Computed values

Q: What does harmonic transition-state theory on optB88-vdW//rev-vdW-DF2 give for dissociation of adsorbed cyclo[CH(SiI)CHCHCHCH] into adsorbed cyclo[CH(Si)CHCHCHCH] and adsorbed I on the Mo/Si-terminated tetragonal MoSi2(110) slab (remark: the same calculation in rev-vdW-DF2 missed its lab check on barriers; no saddle, as the path falls straight to the products)?
A: The log10 k_fwd (s⁻¹) at 200 °C is 11.4, the log10 k_fwd (s⁻¹) at 300 °C is 11.8, the log10 k_fwd (s⁻¹) at 400 °C is 12.2 and the lg(k_rev/s⁻¹) at 300 °C, site-normalised, unit coverages is 12.0.

Q: What does RPBE//r2SCAN+rVV10 give for the reaction Ni* + 2 Cl* + 2 CH3OH(g) → Ni(OCH3)2(g) + 2 HCl(g) at the added Ni atom (originally bonded to 4 Cl) on NiCl2(10-14) with an extra NiCl2 formula unit (1.44 nm² surface cell) (remark: r2SCAN+rVV10 missed its lab check on which materials etch; its electronic state is in doubt)?
A: The net reaction energy per atom removed is 1.49 eV.

Task: estimate the GGA-PBEsol result for the band of the antisymmetric N-H stretch of weakly hydrogen-bonded NH2 bonded to Si (4 modes per cell) at the reacting site before the step Ru(chd)(CO)3 → Ru(chd)(CO)2* + CO (chd = 1,3-cyclohexadiene) on β-Si3N4(0001) (NH2: 6.0 nm⁻², NH: 6.0 nm⁻²) (cell area 1.5 nm²) (remark: not checked against measurements).
Answer: out-of-plane IR intensity per cell 30 km/mol

Task: estimate the harmonic transition-state theory on rev-vdW-DF2 result for MoCl5* + SiH3* → MoCl4* + SiH3Cl* on Mo5Si3(110) (Si termination) (remark: this method missed its lab check on barriers; a much lower path may exist; only an estimate, as no saddle converged; further bonds break past the saddle).
Answer: log10 k_fwd (s⁻¹ per site, unit coverages) at 200 °C -11.5, log10 k_fwd (s⁻¹ per site, unit coverages) at 300 °C -7.0 and log10 k_fwd (s⁻¹ per site, unit coverages) at 400 °C -3.8

Task: estimate the r²SCAN result for an O atom (bonded to 2 In and 2 Zn; 2.97 Å from the defect) at interstitial H (charge -1; as H on metal; nearest metals Zn at 1.6 Å, Zn at 1.9 Å, In at 2.0 Å, Zn at 2.2 Å and In at 3.4 Å) in a-InGaZnO (In:Ga:Zn = 5:1:6) (remark: not checked against measurements; a learned potential made the glass; usually not the lowest form at this charge; without the cell's charged background, about 0.2 eV higher per unit of positive charge; with the core hole its sign may differ).
Answer: O 1s XPS binding energy shift (initial-state approximation) referenced to the mean of all O sites in the defect-free film -0.17 eV and initial-state ΔBE(O 1s) vs. the same atom without the defect -0.02 eV

Q: What does rev-vdW-DF2 give for a parallel MoGe2N4 bilayer halfway between AbBcBbA BcCaCcB and AbBcBbA CaAbAaC stacking (sites labeled bottom to top, uppercase for anions and lowercase for cations) (remark: not checked against measurements)?
A: The E − E(AbBcBbA BcCaCcB) is 14.12 meV per unit cell and the interlayer spacing d (between the facing atomic planes) is 2.991 Å.

Q: What does r2SCAN molecular dynamics give for the recoil ejection of MoN from the surface of initially clean Mo(100) with 1.3 N atoms added per nm² (collective kick of the MoN unit (shared ligands in) along the surface normal, outward, 9 Mo–Mo and 4 N–Mo bonds to the surface, Mo at −0.60 Å relative to the highest atom, 0.79 nm² cell, 0 K, one 8.047 eV trajectory, departing species = kicked atoms with ligands that went along, minus any shed)?
A: The vertical rise of the escaping fragment at 190.84 fs is 3.50 Å and the vertical rise of the escaping fragment at 202.06 fs is 4.12 Å.

Q: What does PBEsol on rescaled r2SCAN geometries give for one argon atom introduced into the amorphous Ta2N structure (in one cell, at the highest saddle of the easiest endless path, with nearby atoms Ta 2.42, Ta 2.44, Ta 2.51, N 2.58, N 2.59, N 2.61, Ta 2.72, Ta 3.01, Ta 3.01 Å away, without zero-point energy) (remark: not checked against measurements; for H in metallic glasses such barriers are mostly above the measured ones; a learned potential made the glass)?
A: The Ea,perm per atom (Ar gas reference) is 8.60 eV.

Q: What does ωB97M-V//ωB97X-D3(BJ) give for the gas-phase protolysis Ni(CH2CHCH2)Cp + HBr → Ni(CH2CHCH2)Br + CpH?
A: The Eckart tunneling correction factor for the highest transition state at 100 °C is 1.4, the Eckart tunneling correction factor for the highest transition state at 200 °C is 1.2, the Eckart tunneling correction factor for the highest transition state at 300 °C is 1.1 and the Eckart tunneling correction factor for the highest transition state at 400 °C is 1.1.

Q: What does HSE06 ΔSCF on r2SCAN+rVV10 geometries give for a surface Si atom (bonded to 3 Si, and to O of the adsorbate; 0.3 Å below the adsorbate-free surface's top heavy atom; one of 2 alike) beside reacted MoO2Cl2 (split into ClMoO2 (on Si) and Cl (on Si)) on clean Si(100)-p(2×2) with buckled dimers (surface concentration Γ = 0.85 nm⁻²) (remark: its lab check passed, but had no case like this; other products may be lower)?
A: The Si 2p3/2 BE (vs. E_vac of the adsorbate-free surface, one-point calibration to experiment) is 105.04 eV and the ΔBE(Si 2p3/2) vs. the substrate peak is 0.75 eV.

Q: What does HSE give for V(B) in boron nitride (space group #216) (N↑ − N↓ equivalent to 2 μB at q = -1 and 1 μB at q = -2) (remark: such values missed their lab check)?
A: The E_rel (q = -1, from the q = -2 geometry) is 0.47 eV, the Huang–Rhys factor for lattice relaxation after the charge-state change -2 → -1, evaluated in charge state -1 is 4.3, the effective vibrational quantum ħΩ at charge -1 along the generalized coordinate Q between charge states -1 and -2 is 93 meV, the E_rel (q = -2, from the q = -1 geometry) is 0.51 eV, the Huang–Rhys factor for lattice relaxation after the charge-state change -1 → -2, evaluated in charge state -2 is 4.1 and the effective vibrational quantum ħΩ at charge -2 along the generalized coordinate Q between charge states -1 and -2 is 111 meV.

Q: What does dielectric-dependent range-separated hybrid r2SCAN give for Pd adatom on freestanding monolayer 1T-ZrSe2?
A: The thermodynamically stable charge state with the Fermi level at mid-gap is 0.00 e and the unique stable charge state is 0.00 e.

Task: estimate the ωB97X-D3(BJ) result for the metathesis reaction TaBr5 + SiH(CH3)3 → TaHBr4 + SiBr(CH3)3 in the gas phase.
Answer: length of the reacting Ta–Br bond in the first reactant 2.46 Å, MBO(Ta–Br) for the reacting bond in the first reactant 1.15, Hirshfeld charge of Ta in the first reactant 0.48 e, length of the silicon–hydrogen bond that reacts in the second reactant 1.49 Å, Mayer bond order of the reacting Si-H bond in the second reactant 0.94 and charge on the silicon centre in the second reactant by Hirshfeld partitioning 0.36 e

Q: What does HSE give for the N(O)-B(Si) associate in zircon-type hafnium silicate (charge -1, spin 1/2, about Cs symmetry, nucleus: N with 1 B at 1.55 Å and 2 Hf at 2.18 to 2.24 Å, part of the defect and with the most spin)?
A: The ¹⁴N principal hyperfine coupling constant (smallest in magnitude) is -13.9 MHz, the ¹⁴N A-tensor eigenvalue of intermediate magnitude is -15.4 MHz, the largest-magnitude principal value of the ¹⁴N hyperfine tensor is 102 MHz and the core contribution to A_iso(¹⁴N) is -38.9 MHz.

Task: estimate the DD-PBE0 on HSE06 geometries result for the Mg(Al)-B(Al) associate in wurtzite aluminum nitride (space group #186) (charge 0, spin 1/2, about Cs symmetry, nucleus: Al with 4 N at 1.84 to 1.89 Å, 1.89 Å from the atom with the most spin, mean of 2 alike) (remark: the isotropic part lacks core polarization).
Answer: isotropic ²⁷Al HFCC -27.0 MHz and ²⁷Al dipolar hyperfine coupling b (A∥ = a_iso + 2b) 1.15 MHz

Task: estimate the DD-PBE0 result for O interstitial in amorphous Ga-Zn-O (Ga:Zn = 1:1) (site whose relaxed q = 0 state is a peroxy group, bonds in Å: first O to Ga 1.93 and Zn 2.02, second O to Zn 1.96 and 1.96) (remark: a learned potential made the glass; not checked against measurements, and a related check on crystals missed; a single hole may be bound too weakly; one site in one model; may include the glass's own relaxation).
Answer: effective correlation energy U_eff -0.43 eV

Q: What does B2GP-PLYP-D3(BJ)//ωB97X-D3(BJ) give for the gas-phase dissociative electron attachment e⁻ + CoCp(CO)(OH2) → CoCp(OH2)⁻ (rearranged) + CO (remark: not checked against measurements; a ground state's spin is unsure; spin-contaminated)?
A: The minimum energy thermochemically required for the reaction at 0 K is 0.13 eV.

Task: estimate the r²SCAN result for Al on Sc's site next to Zr on Sc's site in cubic Sc2O3 (space group Ia-3) (charge -1, on the Sc site with 6 O at 2.12 Å and the Sc site with 6 O at 2.08 to 2.16 Å) (remark: such values missed their lab check).
Answer: O 1s binding energy shift from the defect-free crystal in the initial-state approximation, for one atom 3.3 Å from the defect centre (lower value of 2 site types at this distance) -0.31 eV, initial-state ΔEB(O 1s) w.r.t. perfect crystal (one atom at r = 3.3 Å from defect center, higher-valued of 2 site types at this r) -0.24 eV, defect-induced change in the 1s binding energy of one oxygen atom 3.7 Å from the center of the defect (initial-state model, relative to the perfect crystal) -0.14 eV, defect-induced change in the 1s binding energy of one oxygen atom 4.2 Å from the center of the defect (initial-state model, relative to the perfect crystal) -0.40 eV and defect-induced change in the 1s binding energy of one oxygen atom 4.7 Å from the center of the defect (initial-state model, relative to the perfect crystal) -0.40 eV

Task: estimate the HSE result for Ge on Zr's site next to Ta on Zr's site in monoclinic ZrO2 (space group P21/c) (in its lowest form at each charge) (remark: its two charges lie on unlike sites or axes; not checked against measurements).
Answer: Fermi level above EV at which the stable charge state changes between +1 and -1, for a hydrostatic volume change of -1.5% 3.796 eV, Fermi level above EV at which the stable charge state changes between +1 and -1, for a hydrostatic volume change of +1.5% 3.591 eV, Fermi level above EV at which the stable charge state changes between +1 and -1, with -2% biaxial strain in the (001) plane 4.123 eV, Fermi level above EV at which the stable charge state changes between +1 and -1, with +2% biaxial strain in the (001) plane 3.339 eV, defect level E(+1/-1) − Ev, uniaxially stressed along [100] to -1% strain 3.762 eV and defect level E(+1/-1) − Ev, uniaxially stressed along [100] to +1% strain 3.602 eV

Task: estimate the PBE0-D4//rev-vdW-DF2 result for the sublimation Zn4(C4H10NO)4(Me)4(s) → Zn4(C4H10NO)4(Me)4(g) (C4H10NO has SMILES CCN([O-])CC) (molecular solid crystallizing in P21/c, primitive cell containing 4 formula units) (remark: the same calculation in rev-vdW-DF2 missed its lab check on differences between like compounds).
Answer: energy of sublimation in the static-lattice approximation 135.0 kJ mol⁻¹, heat of sublimation at 298 K (approximated as static energy − 2RT) 130.1 kJ mol⁻¹ and D4 dispersion contribution to the static sublimation energy 154.6 kJ mol⁻¹

Task: estimate the r2SCAN-D4//ωB97X-D3(BJ) result for an intermediate of the gas-phase ligand exchange Pt(CH3)2(cod) + SiH2I2 → Pt(CH3)(cod)I + SiH2ICH3 (singlet, whose only reacting bonds are the old Pt-C and the new Pt-I; cod: 1,5-cyclooctadiene) (remark: not checked against measurements).
Answer: enthalpy relative to the separated reactants at 298 K -10.3 kJ mol⁻¹

Q: What does r²SCAN give for the O(i)-Al(Ga) associate in IGZO (space group #10) (Ga and Zn ordered in rows, charge -2, C1 symmetry, atom: the defect's Al, with 5 O as neighbours) (remark: the structure may be metastable in r2SCAN)?
A: The maximum eigenvalue of the atom's 3×3 on-site Hessian block (all other atoms frozen) is 30.9 eV/Å², the intermediate principal value of the onsite force-constant tensor Φii (all other atoms clamped) is 25.5 eV/Å² and the smallest eigenvalue of the on-site force-constant matrix with all other atoms held fixed is 13.5 eV/Å².

Task: estimate the r2SCAN+rVV10//rev-vdW-DF2 result for CH3CH2CH2* dissociation to CH3CHCH2* + H* at the (111) surface of platinum (remark: the same calculation in rev-vdW-DF2 missed its lab check).
Answer: activation barrier relative to the adsorbed reactant 0.51 eV

Q: What does DD-RSH-CAM give for B(i) in Ga7AlAs8 (space group #216) (atomically ordered alloy) (remark: a lower state may be missing; this method missed its lab check)?
A: The lower end of the stable charge-state range is -1 e.

Task: estimate the r²SCAN result for N at the grain boundary of a Σ13 (510)[001] symmetric tilt bicrystal of bcc W (solute coverage of 1.3 nm⁻²) (remark: this method missed its lab check).
Answer: energy change on moving the solute from its most stable bulk W site to the most stable segregation site (negative if bound) -2.71 eV

Task: estimate the r2SCAN+rVV10 result for a surface Al atom (bonded to 9 Al, and to O of the adsorbate; 0.1 Å above the adsorbate-free surface's top heavy atom; one of 3 alike) beside reacted N2O (split into N2 (with no bond to the surface) and O (on Al)) on bare Al(111) surface (surface concentration Γ = 0.91 nm⁻²) (remark: other products may be lower).
Answer: smallest bonded Al–Al distance 2.79 Å, Al-Al bond length (max) 2.91 Å and length of the Al-O bond to the adsorbed species 1.84 Å

Q: What does r²SCAN give for a Zn atom (bonded to 4 O; 2.77 Å from the defect) at an O vacancy holding two H (charge +2; as one H on metal and a hydroxyl; the missing O was bonded to 4 Zn; nearest metals Zn at 1.9 Å, Zn at 2.0 Å, Zn at 2.2 Å, Zn at 2.4 Å and Zn at 2.7 Å) in amorphous indium-zinc oxide (1:5 In:Zn) (remark: such values missed their lab check; a learned potential made the glass)?
A: The ⁶⁷Zn quadrupole coupling constant (C_Q) is 20.6 MHz and the ηQ is 0.80.

Task: estimate the LAK on r2SCAN geometries result for a Ga atom (bonded to 4 O; 3.90 Å from the defect) at an O vacancy holding two H (charge 0; as two H on metals; the missing O was bonded to 1 In, 1 Ga and 1 Zn; nearest metals Ga at 1.8 Å, Zn at 1.9 Å, In at 2.2 Å, Ga at 3.2 Å and Ga at 3.5 Å) in amorphous In-Ga-Zn oxide (In:Ga:Zn = 3:2:1) (remark: such values missed their lab check; a learned potential made the glass).
Answer: nuclear quadrupole coupling constant C_Q of ⁷¹Ga 21.9 MHz

Task: estimate the r²SCAN result for antipolar orthorhombic (Pbca) HfO2 with uncompensated vacancies on 1.56% of the O sites (clamped to the polar phase's (001) plane at 0% biaxial strain, in its own lowest orientation, Hf32O63 cell) (remark: not checked against measurements).
Answer: total energy difference with respect to the Pca2_1 ferroelectric film -15.4 meV per formula unit

Task: estimate the HSE06 on r2SCAN geometries result for an O atom (bonded to 2 In and 1 Ga at 1.81 to 2.13 Å) in a-InGaZnO (In:Ga:Zn = 1:1:2) (defect-free, melt-quenched sample 7) (remark: such values missed their lab check; a learned potential made the glass).
Answer: ¹⁷O quadrupole coupling constant (C_Q) 4.60 MHz

Q: What does LAK on r2SCAN geometries give for S-doped InSb (F-43m, 2.3×10²⁰ cm⁻³, 1.56% of Sb sites substituted) (ordered doping with neutral centers, lattice parameters constrained to undoped r2SCAN+rVV10 values, excluding spin-orbit coupling) (remark: the same calculation in HSE06 missed its lab check; the band is ill-defined at some k-points; the Fermi level is uncertain; the sampled k-points may miss some valleys)?
A: The Fermi level relative to the valence band maximum is 1.085 eV and the doping-induced increase in optical bandgap is 0.785 eV.

Task: estimate the HSE result for La interstitial migration in hexagonal germanium dioxide (path: the lowest for long-range travel along one line, charge +3) (remark: a rival form or path lies close; depends on the cell's size; not checked against measurements).
Answer: lowest eigenvalue of the saddle-point elastic dipole tensor relative to the orientation-averaged ground state (positive for lattice expansion) -8.0 eV, ΔP2 (ΔP1 ≤ ΔP2 ≤ ΔP3), principal values of the saddle-point elastic dipole minus the orientation-averaged ground-state dipole, positive = expansive -1.5 eV and ΔP_max, largest principal elastic dipole of the transition state after subtracting the orientation-averaged ground-state dipole (positive for dilatation of the crystal) 7.3 eV